Compound	Symmetry	Case	Method	Remark	Result
orthorhombic Fe$_5$Co$_6$Ga	Cmmm	applied [001]–[010] shear of +1.5%	PET-OMat-S (machine-learned potential)	-	ΔE vs. the undeformed cell 1.055 meV/atom; shear stress 1.942 GPa
tetragonal Ti$_7$Bi	I4/mmm	under biaxial strain of +1.5% in the (110) plane	MACE-MPA-0 (machine-learned potential)	-	ΔE vs. the undeformed cell 5.631 meV/atom; average in-plane stress (σ$_{xx}$ + σ$_{yy}$)/2 (tensile > 0) 3.269 GPa
tetragonal Rb$_2$ZnCl$_2$Br$_2$	I4/mmm	-	DFT-PBEsol	doubtful	harmonic average of the effective mass of holes over crystal directions 1.846 m_e
rhombohedral Hf$_2$Al$_2$C	R$\bar{3}$m	-	PET-MAD-S 1.6 (machine-learned potential)	without LO-TO splitting	ω$_{max}$(Γ) 612 cm^-1
trigonal Ti$_2$Nb$_2$CN	P3m1	-	WC	doubtful: it includes the strain energy of another functional's geometry	formation energy -0.9 eV per atom
orthorhombic CsRbAg$_2$SSe	Amm2	-	LAK	doubtful: it includes the strain energy of another functional's geometry	formation energy -0.8 eV per atom
monoclinic ZrTiSe$_4$	C2/m	-	LDA+U	doubtful: the gap is so narrow that the bands may be crossed or inverted	computed energy gap 0.1 eV
tetragonal Sc$_5$SiTe$_4$	I4/m	under biaxial strain of +4.5% in the (001) plane	DFT-PBEsol	-	density of electronic states g(E) within roughly 0.2 eV on either side of the Fermi level 0.620 states/eV per atom; ΔE vs. the undeformed cell 39.41 meV/atom; average in-plane stress (σ$_{xx}$ + σ$_{yy}$)/2 (tensile > 0) 5.094 GPa